We ran HSE06 on r2SCAN+rVV10 geometries on 2H-WSe2:Sb (P63/mmc, 6.25% Se-site substitution, [Sb] = 2.0×10²¹ cm⁻³) (bulk layered structure, periodically repeated neutral impurities, r2SCAN+rVV10 lattice of the pure host, spin-orbit coupling not included) (remark: not checked against measurements) and found that its conduction valley energy at k = K + 0.25(H − K) relative to the CBM in the undoped host is 0.259 eV, its change on doping in the energy of the conduction valley at 0.25 of the way from K to H relative to the band edge is 0.061 eV and its depth of the K valence valley below the VBM, undoped host is 0.192 eV.